| Crystal | System | Theory | Remark | Zn 2p3/2 CLS relative to the substrate component [eV] |
|---|---|---|---|---|
| hydroxylated (0001) surface of wurtzite ZnO with 5.6 bridging OH groups per nm² | surface Zn atom (bonded to 3 O, and to O of the adsorbate; 1.2 Å below the adsorbate-free surface's top heavy atom) beside the adsorbed product of the step O-H* + AlMe2(OiPr) → O-AlMe(OiPr)* + CH4, surface concentration Γ = 0.92 nm⁻² | HSE06 ΔSCF on r2SCAN+rVV10 geometries | its lab check passed, but had no case like this; the slab has an unscreened polarization field; the slab's own field lowers the top's lines by roughly 0.2 eV against the substrate's; the product may have lower forms | 0.51 |